Simulation summary

Formula, Symmetry, Method, Bulk modulus K [GPa]
intermetallic WPd3, P63/mmc, DFT (PBEsol), 252
intermetallic NiIn2, Fm-3m, PET-OMAD-S (machine-learned potential), 86
In2GeSTe2, P3m1, DFT (PBEsol), 50
intermetallic TiTaWMo, Pmmm, PET-MAD-S 1.6 (machine-learned potential), 181
K3HfZr2Te6 (potassium hafnium zirconium telluride), Cm, MACE-MPA-0 (machine-learned potential), 32
WCu5, R32, SevenNet-0 (machine-learned potential), 162
Mo2ZnC (molybdenum zinc carbide), P-6m2, PET-OMAD-S (machine-learned potential), 202
intermetallic ZrRuCoAl, F-43m, PET-OMat-S (machine-learned potential), 178
intermetallic NbMn, Pm-3m, DFT-LDA, 255
intermetallic Ca3ZnAg2, P4/mmm, DFT (PBEsol), 40
KAlS2 (potassium aluminum sulfide), R-3m, HSE06 hybrid DFT, 61
K3H2Cl, P-3m1, PBEsol+D3(BJ)-ATM, 17